Simulation summary

HfNiSi2 (space group P4/nmm), (100) surface, 14.6 Å film by HSE06 => density of states within about 0.2 eV of the Fermi level 0.393 states/eV per atom
Al₅NiPd₄(110) surface (space group P4/mmm), 6.3 Å film by PBEsol => density of states within about 0.2 eV of the Fermi level 0.424 states/eV per atom
CoNiPdPt (space group I-4m2) by PBEsol => density of states within about 0.2 eV of the Fermi level 1.246 states/eV per atom, mean Fermi velocity 2.846 10⁵ m/s, spin polarisation near the Fermi level -62.64 %, shear modulus (Hill average) 106.2 GPa, Young's modulus (Hill average) 276.6 GPa, elastic constant C11 331.1 GPa
CSc₂(11-20) surface (space group P-3m1), 8.2 Å film by HSEsol => density of states within about 0.2 eV of the Fermi level 0.455 states/eV per atom
HfPd₂Sn, (110)-oriented film, about 9 Å thick, with Zr for the outermost Hf by PBEsol => density of states within about 0.2 eV of the Fermi level 0.654 states/eV per atom
Pt₂SrZr(110) surface (space group P4/mmm), 12.0 Å film by optB86b-vdW => density of states within about 0.2 eV of the Fermi level 0.647 states/eV per atom
BaSrPtSi, (11-20) film, about 11 Å thick (on the ordered crystal's own axes), with La for the outermost Ba by PBEsol => density of states within about 0.2 eV of the Fermi level 0.812 states/eV per atom
SbSc₂Te(11-20) surface (space group R-3m), 4.1 Å film by HSE06 => density of states within about 0.2 eV of the Fermi level 0.646 states/eV per atom
AlGdPd(10-10) surface (space group P-62m), 12.4 Å film by r2SCAN => density of states within about 0.2 eV of the Fermi level 0.662 states/eV per atom, spin polarisation near the Fermi level 15.62 %, largest spin moment on one atom 6.930 μB
Ir₄Sc₃Ti (space group P4/mmm) by PBEsol => density of states within about 0.2 eV of the Fermi level 0.465 states/eV per atom
Ru3Co2Ni2 (space group Cm), (010) surface, 6.4 Å film by BEEF-vdW => density of states within about 0.2 eV of the Fermi level 1.538 states/eV per atom, spin polarisation near the Fermi level -11.08 %, largest spin moment on one atom 1.637 μB
Al₃NiSc₃Si₂(10-10) surface (space group P-62m), 22.7 Å film by HSE06 => density of states within about 0.2 eV of the Fermi level 0.303 states/eV per atom
Pt₃Si(010) surface (space group C2/m), 3.9 Å film by HSE06 => density of states within about 0.2 eV of the Fermi level 0.404 states/eV per atom
In₂TaTi₃(11-20) surface (space group P-3m1), 9.3 Å film by HISS => density of states within about 0.2 eV of the Fermi level 0.627 states/eV per atom
ordered In₀.₅Ga₀.₅P₀.₂₅Sb₀.₇₅ (space group R-3m) by r²SCAN+SOC => density of states within about 0.2 eV of the Fermi level 0.436 states/eV per atom
MgRu₂Sc₃(110) surface (space group P4/mmm), 6.8 Å film by PBEsol => density of states within about 0.2 eV of the Fermi level 0.920 states/eV per atom
VCuAl (space group P4/nmm), (001) surface, 8.4 Å film by SCAN+rVV10 => density of states within about 0.2 eV of the Fermi level 0.563 states/eV per atom
CaPb(101) surface (space group P4/mmm), 11.2 Å film by LDA (remark: doubtful) => density of states within about 0.2 eV of the Fermi level 0.587 states/eV per atom
Hf₃Si₂(101) surface (space group P4/mbm), 6.4 Å film by GAM => density of states within about 0.2 eV of the Fermi level 0.879 states/eV per atom
GeZr(001) surface (space group Pnma), 10.7 Å film by LDA => density of states within about 0.2 eV of the Fermi level 0.515 states/eV per atom
Ca₃Sn(0001) surface (space group P6₃/mmc), 5.6 Å film by r2SCAN => density of states within about 0.2 eV of the Fermi level 1.201 states/eV per atom
AlMg₂Zn₂ (space group P4/mbm) by r2SCAN => density of states within about 0.2 eV of the Fermi level 0.354 states/eV per atom
N₂OZr₆(001) surface (space group Pnnm), 14.6 Å film by LDA => density of states within about 0.2 eV of the Fermi level 0.677 states/eV per atom
Rb3As2 (space group C2/c), (110) surface, 6.3 Å film by N12 => density of states within about 0.2 eV of the Fermi level 0.571 states/eV per atom
NbPd₂(100) surface (space group I4/mmm), 10.0 Å film by LDA => density of states within about 0.2 eV of the Fermi level 1.212 states/eV per atom
tetragonal Fe2B (space group I4/mcm), (101) surface, 6.4 Å film by PBEsol => density of states within about 0.2 eV of the Fermi level 0.838 states/eV per atom, spin polarisation near the Fermi level -35.26 %, largest spin moment on one atom 2.464 μB
SrRhZn, (100) film, about 9 Å thick (on the ordered crystal's own axes) by HSE06 (remark: doubtful) => density of states within about 0.2 eV of the Fermi level 0.234 states/eV per atom
GeSSc₂ (space group R-3m) by HSE06 => density of states within about 0.2 eV of the Fermi level 0.170 states/eV per atom, mean Fermi velocity 6.251 10⁵ m/s
Ir₂NiO₆(100) surface (space group P4₂/mnm), 6.6 Å film by BEEF-vdW => density of states within about 0.2 eV of the Fermi level 0.589 states/eV per atom, spin polarisation near the Fermi level -11.96 %, largest spin moment on one atom 1.081 μB
Al₃CoSc₂(10-10) surface (space group P6₃/mmc), 13.6 Å film by HSE06 => density of states within about 0.2 eV of the Fermi level 0.474 states/eV per atom
Hf₂MnRh(110) surface (space group P4/mmm), 4.5 Å film by r2SCAN => density of states within about 0.2 eV of the Fermi level 0.793 states/eV per atom, spin polarisation near the Fermi level -31.65 %, largest spin moment on one atom 3.217 μB
N₃Sc₂Zr(001) surface (space group Immm), 19.1 Å film by PBEsol => density of states within about 0.2 eV of the Fermi level 0.219 states/eV per atom